We ran RPBE at r2SCAN's lattice on a tin dopant on an indium site adjacent to a carbon dopant on an arsenic site in CuAu-type InGaAs2 (ordered model with (001) planes alternately In and Ga (mostly random in practice), defect charge 0, symmetry Cs) and found that its mean distance from C to 2 Ga neighbours (for the defect's C, 64-site cell, one k-point) is 2.077 Å.